DFT results

LDA gives a neutral Se vacancy (next to 2 Cd and 2 Zn) in Cd3ZnSe4 (space group Amm2) (32-atom cell, from the pure elements) a formation enthalpy of 3.0 eV. GGA-PBEsol gives the point defect Y_Ca (q = 0) in tetragonal CaY₂SnN (space group P4/mmm, No. 123) (pure-element reservoirs, 30-atom supercell) a formation enthalpy of -0.2 eV. r²SCAN predicts that the point defect S_Te (q = 0) in orthorhombic Zn₃S₂Te (space group Imm2, No. 44) (pure-element reservoirs, 30-atom supercell) has a formation enthalpy of -0.9 eV. LDA gives the point defect In_Ga (q = 0) (site 4 of 7) in trigonal ordered In₀.₁₂₅Ga₀.₈₇₅Te₀.₁₂₅Se₀.₈₇₅ (space group P3m1, No. 156) (pure-element reservoirs, 48-atom supercell) (remark: doubtful: it includes the strain energy of another functional's geometry) a formation enthalpy of 0.0 eV. HSE gives the point defect V_In (q = 0) (site 3 of 3) in tetragonal Ca₂RhIn₈ (space group P4/mmm, No. 123) (pure-element reservoirs, 33-atom supercell) (remark: doubtful: it includes the strain energy of another functional's geometry) a formation enthalpy of 1.1 eV. r²SCAN gives a neutral Co-on-Pt antisite in Ca2CoPtN (space group P4/mmm) (30-atom cell, from the pure elements) (remark: doubtful: the cells may be in different spin or electronic states, so their differences needn't come from the stated change) a formation enthalpy of 1.7 eV. PET-MAD-S 1.6 (machine-learned potential) gives a neutral Zn vacancy (5-fold site) in Ca2Zn3Ga4Si (space group P-4m2) (30-atom cell, from the pure elements) a formation enthalpy of 1.0 eV. N12 predicts that the point defect Oᵢ (q = 0) in trigonal Zr₃SSe₅ (space group P3m1, No. 156) (pure-element reservoirs, 36-atom supercell) (remark: doubtful: it includes the strain energy of another functional's geometry) has a formation enthalpy of -1.6 eV.